* cubic SiC in F4̄3m, Bi_Si at the (111) extrinsic stacking fault, defect charge of +1: HSE06 on r2SCAN geometries (remark: not checked against measurements) dopant segregation energy at the site closest to the fault plane, taken from the side of the polar fault with the lower dopant energy, negative values meaning segregation is favored 0.209 eV, dopant segregation energy at the most favorable site near the fault, taken from the side of the polar fault with the lower dopant energy, negative values meaning segregation is favored 0.060 eV
* cubic Ru in Fm3̄m, Cd_Ru at the ISF on the (111) plane: PBEsol on rescaled r2SCAN geometries (VASP) (remark: not checked against measurements; the reference site may not be converged) segregation energy at the site closest to the fault plane (negative = bound) 0.705 eV, E_seg at the most stable site near the fault, negative for binding -0.098 eV